Formula & Symmetry & Case & Method & Remark & Result \\
\hline
cubic O3Sc2 & - & chlorine-for-oxygen substitution & HSE06 & - & (1+/0) thermodynamic transition level above the valence band edge 5.07 eV; (1+/0) thermodynamic transition level below the conduction band edge 0.64 eV; (0/1-) thermodynamic transition level above the valence band edge 5.35 eV; (0/1-) thermodynamic transition level below the conduction band edge 0.37 eV \\
Bi5Nb2O12 & C2/m & (10-1) slab, O termination above O and Bi & r2SCAN & - & calculated band gap energy at the crystal face 0.24 eV \\
GeSb3Zr5 & P6_3/mcm & (0001) slab, Zr2Ge termination above Zr3Sb3 & r2SCAN & - & vacuum work function 3.13 eV \\
SrIn2O4 & Pnma & La on Sr's site, in the growth that favours it most & r²SCAN with HSE06 band edges & further charges may be stable & defect formation energy at mid-gap -1.12 eV \\